Computed values

According to r2SCAN meta-GGA, Sn2Sr (Fd-3m) has an electron occupation of the 5s subshell per tin atom of 1.6, a DOS-weighted average of E − EF over occupied Sn 5s states of -6.94 eV, an electron occupation of the 5p subshell per tin atom of 2.9 and a DOS-weighted average of E − EF over occupied Sn 5p states of -2.90 eV.
According to r2SCAN meta-GGA, ZnRu5Ti4 (P4/mmm) has an electron occupation of the 3d subshell per titanium atom of 2.8, a DOS-weighted average of E − EF over occupied Ti 3d states of -2.38 eV, an electron occupation of the 4d subshell per ruthenium atom of 7.5, a DOS-weighted average of E − EF over occupied Ru 4d states of -2.46 eV, an electron occupation of the 3d subshell per zinc atom of 9.9 and a DOS-weighted average of E − EF over occupied Zn 3d states of -6.83 eV.
At the r2SCAN meta-GGA level, Pt4SeS3 (P-4m2) shows an electron occupation of the 5d subshell per platinum atom of 8.7, a centre of gravity of the occupied Pt 5d states with respect to the top of the valence band of -2.68 eV, an electron occupation of the 4p subshell per selenium atom of 4.3, a centre of gravity of the occupied Se 4p states with respect to the top of the valence band of -4.24 eV, an electron occupation of the 3p subshell per sulfur atom of 4.4 and a centre of gravity of the occupied S 3p states with respect to the top of the valence band of -4.63 eV.
At the r²SCAN+rVV10 level, Tl3UNp2S6 (C2/m) shows an electron occupation of the 6d subshell per neptunium atom of 1.9, an electron occupation of the 5f subshell per neptunium atom of 4.2, a centre of gravity of the occupied Np 5f states with respect to the top of the valence band of -1.06 eV, an electron occupation of the 3p subshell per sulfur atom of 4.5 and a centre of gravity of the occupied S 3p states with respect to the top of the valence band of -3.81 eV.
At the r2SCAN meta-GGA level, Au4Y3La (R-3m) shows an electron occupation of the 5d subshell per lanthanum atom of 2.4, a DOS-weighted average of E − EF over occupied La 5d states of -2.32 eV, an electron occupation of the 4f subshell per lanthanum atom of 0.2, a DOS-weighted average of E − EF over occupied La 4f states of -2.19 eV, an electron occupation of the 4d subshell per yttrium atom of 2.1 and a DOS-weighted average of E − EF over occupied Y 4d states of -2.61 eV.
According to r2SCAN meta-GGA, Sn7Ca (Fm-3m) has an electron occupation of the 5s subshell per tin atom of 1.7, a DOS-weighted average of E − EF over occupied Sn 5s states of -6.68 eV, an electron occupation of the 5p subshell per tin atom of 2.4 and a DOS-weighted average of E − EF over occupied Sn 5p states of -3.18 eV.
According to r2SCAN meta-GGA, In2Mg2La (I4/mmm) has an electron occupation of the 5p subshell per indium atom of 3.0 and a DOS-weighted average of E − EF over occupied In 5p states of -1.92 eV.
At the r2SCAN meta-GGA level, Pd10SrBa (Pmmm) shows an electron occupation of the 5p subshell per barium atom of 6.0, a DOS-weighted average of E − EF over occupied Ba 5p states of -12.71 eV, an electron occupation of the 4d subshell per palladium atom of 9.4 and a DOS-weighted average of E − EF over occupied Pd 4d states of -2.40 eV.
According to r²SCAN+rVV10, MnBi2Na3Se6 (P-1) has an electron occupation of the 6s subshell per bismuth atom of 2.0, a centre of gravity of the occupied Bi 6s states with respect to the top of the valence band of -10.17 eV, an electron occupation of the 6p subshell per bismuth atom of 2.3, an electron occupation of the 3d subshell per manganese atom of 5.3, a centre of gravity of the occupied Mn 3d states with respect to the top of the valence band of -3.26 eV and an electron occupation of the 4p subshell per selenium atom of 4.8.
At the r2SCAN meta-GGA level, Ir3Mg2Si (Cmmm) shows an electron occupation of the 5d subshell per iridium atom of 8.4, a DOS-weighted average of E − EF over occupied Ir 5d states of -2.91 eV, an electron occupation of the 3p subshell per silicon atom of 2.9 and a DOS-weighted average of E − EF over occupied Si 3p states of -5.13 eV.
According to r2SCAN meta-GGA, Zn5Cu4Sc2 (Fmmm) has an electron occupation of the 3d subshell per scandium atom of 2.1, a DOS-weighted average of E − EF over occupied Sc 3d states of -1.79 eV, an electron occupation of the 3d subshell per copper atom of 9.8, a DOS-weighted average of E − EF over occupied Cu 3d states of -3.34 eV, an electron occupation of the 3d subshell per zinc atom of 10 and a DOS-weighted average of E − EF over occupied Zn 3d states of -7.54 eV.
According to r2SCAN meta-GGA, Ni2Mg3 (R-3) has an electron occupation of the 3d subshell per nickel atom of 9.2 and a DOS-weighted average of E − EF over occupied Ni 3d states of -1.53 eV.